We ran r²SCAN on the Hf-Ta-Al compound Hf₂TaAl (space group P4/mmm, tetragonal) and found that its CIE 1976 lightness is 79, its CIE 1976 a* coordinate is 0.00, its CIELAB b* (+ yellow, − blue) is 0.00 and its CIELAB chroma C* is 0.00.